Simulation summary

[ωB97M-V//r2SCAN+rVV10] otherwise H-covered Si(001)-2×1 with rebonded SB steps, reaction SbCl3(g) → SbCl2* + Cl* (dissociative adsorption) at two neighbouring rebonded atoms at a step's foot (bare Si and bare Si), 4.73 nm² cell (remark: not checked against measurements): E(product) − E(separated reactants) = -3.59 eV
[ωB97M-V//r2SCAN+rVV10] amorphous SiO2 surface bearing 4.1 OH groups per nm², reaction [C2H2N3]* + HfCp(NMe2)3 → NMe2* + [C2H2N3]Hf(C5H5)(NMe2)2 (HfCp(NMe2)3 = (cyclopentadienyl)tris(dimethylamido)hafnium) at a full inhibitor layer of 1,2,4-triazole (bound by triazole + OH* → C2H2N3* + H2O; 3.4 per nm²), less one molecule per cell,, 1.45 nm² cell (remark: not checked against measurements; one patch of a glass that a learned potential made; the slab has a lower form): net reaction energy with reactants and products at infinite separation = -0.74 eV
[r2SCAN on r2SCAN+rVV10 geometries] amorphous Al2SiO5, reaction Al-O + H2O → Al-OH + H-O of one molecule with one Al-O bond, at one 1.81 Å bond picked as typical, with the attacked Al bonded to 4 O, and the leaving O to 3 Al at angles of 110° and 115° to the bond (remark: the same calculation in r2SCAN+rVV10 missed its lab check on reaction energies; a learned potential made the glass; other bonds change too; the search is unsure in glasses with a metal; the attacked bond doesn't fully break): product-state energy with the free molecule plus empty glass as the zero of energy (negative = more stable) = 0.22 eV
[r2SCAN+rVV10//rev-vdW-DF2] SiCl3OC(CH3)(CHC(CH3)(O))(a) → acac(a) + SiCl3(a) on CoSi (100) with Co/Si termination, acac: acetylacetonate (remark: not checked against measurements; a lower, chelated state may have been missed; the slab's lower magnetic state isn't used): ΔE_rxn (species adsorbed separately) = -0.57 eV
[r2SCAN+rVV10//rev-vdW-DF2] the reaction Al(CH3)2* → Al(CH3)* + CH3* on Ru(10-11) (remark: this method puts whole depositions too far uphill): ΔE_rxn (species adsorbed separately) = -1.00 eV
[optB88-vdW//rev-vdW-DF2] reaction Al(acac)(CH3)* → Al(CH3)* + acac* on Mo(321), acac: acetylacetonate (remark: this method puts whole depositions too far uphill): ΔE_rxn (species adsorbed separately) = -0.08 eV
[rev-vdW-DF2//r2SCAN+rVV10] AlN(0001) surface terminated by NH2 on three quarters of the top Al and by NH3 on the remaining quarter, reaction N-H* + Hf(NMe2)4 → N-Hf(NMe2)3* + HNMe2 (Hf(NMe2)4 = tetrakis(dimethylamido)hafnium), 1.00 nm² cell (remark: not checked against measurements; includes a surface proton's move; the polar slab has an unscreened field): net reaction energy with reactants and products at infinite separation = -0.94 eV
[r2SCAN+rVV10//rev-vdW-DF2] decomposition of chemisorbed or physisorbed CH3C(CH2)CH2 to surface-bound CH3C(CH)CH2 and H on Al/Rh-terminated RhAl(110) (remark: not checked against measurements): ΔE_rxn (species adsorbed separately) = 0.23 eV
[rev-vdW-DF2] CCHCHCCHO* dissociation to CCHCHCCO* + H* at the (211) surface of rhodium (remark: not checked against measurements): ΔE_rxn (species adsorbed separately) = -0.05 eV
[r2SCAN+rVV10] amorphous Al2O3 network, reaction Al-O + HCl → Al-Cl + H-O of one molecule with one Al-O bond, at one 1.83 Å bond picked as typical, with the attacked Al bonded to 5 O, and the leaving O to 3 Al at angles of 98° and 107° to the bond (remark: this method missed its lab check on reaction energies; a learned potential made the glass; other bonds change too; the search is unsure in glasses with a metal; the molecule falls apart with no barrier; the attacked bond doesn't fully break): product-state energy with the free molecule plus empty glass as the zero of energy (negative = more stable) = 3.58 eV
[RPBE//rev-vdW-DF2] reaction Si(CH3)(OC(CH3)(CHC(CH3)(O)))* → acac* + SiCH3* on Ni(111), acac: acetylacetonate (remark: not checked against measurements): ΔE_rxn (species adsorbed separately) = 0.24 eV
[r2SCAN+rVV10] amorphous SiO_x network with stoichiometry x = 1.5 (represented by Si44O66), reaction Si-Si + HF → Si-F + H-Si of one molecule with one Si-Si bond, at one 2.42 Å bond picked for a low transition state, with the attacked Si bonded to 2 O and 2 Si, and the leaving Si to 2 O and 2 Si at angles of 101°, 105° and 125° to the bond (remark: this method missed its lab check on reaction energies; the glass is a bond-switching model): product-state energy with the free molecule plus empty glass as the zero of energy (negative = more stable) = -1.87 eV